PET-OMAD-S (machine-learned potential) predicts that HfNb$_{2}$Pd$_{15}$Si$_{3}$ (space group Cmmm) (uniaxial [010] strain of +1.6%, laterally clamped) has a strain energy E$_{s}$ of 3.458 meV atom⁻¹ and a uniaxial tensile stress (negative in compression) of 4.471 GPa.
hybrid DFT (HSE06) gives Nb4Ir3Rh (space group Pmmm) a calculated E$_{gap}$ of 0.00 eV.
DFT (r2SCAN) gives NaZrPO$_{5}$ (space group C2/c) ((001) in-plane biaxial strain of +3.6%, no out-of-plane cell relaxation) (remark: doubtful) a conduction-band effective mass of 1.64 m0.
DFT (PBEsol) predicts that AuHf3N (space group Pm-3m, no. 221) (remark: without LO-TO splitting) has a highest optical phonon frequency at Γ of 605 cm-1.
DFT (PBEsol) predicts that MnPt$_{7}$ (space group I4/mmm) (+1.5% strain applied along the [001] axis) has a density of 19.83 g/cc and a mean transverse strain ε$_{trans}$ of -0.552 %.
r2SCAN+D3(BJ) predicts that CuGaP$_{2}$Se$_{6}$ (space group P$\bar{3}$1c) has a lattice constant a of 6.241 Å, a c-axis length of 13.18 Å, a density of 4.999 g/cc and an average nearest-neighbor distance ⟨d$_{NN}$⟩ of 2.283 Å.
TPSS gives Pd2MnGa (space group Fm-3m) a net magnetization of 1.03 Bohr magnetons per atom.
PET-MAD-S 1.6 (machine-learned potential) predicts that Hg$_{5}$Se$_{4}$Te (space group R3m) (+3% biaxial strain parallel to (0001)) has a strain energy E$_{s}$ of 12.75 meV atom⁻¹ and an average in-plane stress (tensile positive) of 2.154 GPa.